Computed values

1. [Au(C$_3$H$_4$N$_2$)(H$_2$O)]⁺ dissolved in water, linear, singlet, ligand bound by 1 ring N, protonated at ring N; ligand, in any protonation state: pyrazole: ωB97M-V/SMD//B3LYP-D4 with no outer waters Wiberg bond order from Au to the ligand's ring N 0.46, Wiberg bond order from Au to water 0.28